According to GGA-PBEsol, the (001) surface of Ni4Al in Imma (17.8 Å film) has a net magnetic moment of 0.1 μB per atom.
At the SevenNet-0+D3(BJ) (machine-learned potential) level, barium monoaluminate in C2 shows a formation energy of -3.1 eV per atom. Experiment gives BaAl2O4 (P63) a formation enthalpy of -557.88 kcal/mol (298 K).
At the PBEsol+DMFT level, N on the O site (4-fold site) in pyroxene NaMnGe2O6 (with 4.17% nitrogen) shows a largest lasting moment of a d shell in the paramagnet of 3.944 μB and a largest instantaneous moment of a d shell of 4.032 μB.
At the HLE17 level, the (100) surface of RbNaO in P4/nmm (8.1 Å film) shows a computed smallest direct gap of 1.317 eV.
At the PBEsol+D3(BJ) level, Cs on the K site in KCNSe in P2_1/c (site fraction 1/8) (remark: doubtful: it includes the strain energy of another functional's geometry) shows a substitution energy of -0.1 eV.
According to MS0, a neutral P-on-Al antisite (site 2 of 3) in Al3NP2 in P-4m2 (48-atom cell, from the pure elements) (remark: doubtful: it includes the strain energy of another functional's geometry) has a formation energy of 3.2 eV.
At the HSE level, Sc3Hf2NbN6 (0 1 0) in C2/m (4.7 Å thin film) shows a computed band gap of 0.0 eV.
At the HSE level, a neutral vacant Ge site in SrAu3Ge in C2/m (30-atom simulation cell) shows a density of states within about 0.4 eV of the Fermi level of 0.308 states/eV per atom.